When FeCo6Ni2 (Immm) is calculated with DFT (r2SCAN) (remark: doubtful: two programs disagree under PBEsol), the magnetization M is 1.68 μ_B/atom.

When Nb5Mo4Fe (P4/mmm) is calculated with MS-PBEl, the magnetization M is 0.08 μ_B/atom.